Calculated properties

ordered GaSb0.875P0.125 (space group P3m1)
functional: LDA
remark: doubtful: it includes the strain energy of another functional's geometry
energy of mixing from GaP and GaSb in the P63mc structure: 18.82 meV/atom